[RPBE//rev-vdW-DF2] the reaction Ru(dmbd)(CO)3* → Ru(dmbd)(CO)2* + CO* on Ru(10-15) precovered with 11.8 H per nm², 1.69 nm² cell, dmbd: 2,3-dimethylbutadiene (remark: the clean surface was searched harder than the layer; it binds differently on the clean surface): ΔΔE_TS (covered − clean, each vs. gas phase) = 2.22 eV
[GGA-PBEsol] GaSb (F4̄3m, #216), [211] tensile deformation with full transverse and shear relaxation: true stress at 1% tensile strain = 0.81 GPa, true stress at 2.5% tensile strain = 2.00 GPa, true stress at 5% tensile strain = 3.83 GPa, true stress at 7.5% tensile strain = 5.47 GPa, true stress at 10% tensile strain = 6.85 GPa, true stress at 12.5% tensile strain = 7.92 GPa
[r²SCAN+rVV10] HfO₂ in the orthorhombic Pbcn structure with 6.25% Ba and 6.25% W substitution on the cation sublattice, no applied stress, one SQS realization with cell contents Hf₂₈Ba₂W₂O₆₄: mean Bader net atomic charge on barium = 1.56 e, mean Bader net atomic charge on hafnium = 2.73 e, mean Bader net atomic charge on tungsten = 3.15 e, mean Bader net atomic charge on oxygen = -1.34 e
[r²SCAN] an extra S atom in amorphous Ti42Si8N50, mean over cells, at the highest saddle of the easiest endless path (remark: a learned potential made the glass): nearest-neighbour distance of S = 2.19 Å, coordination number of S = 5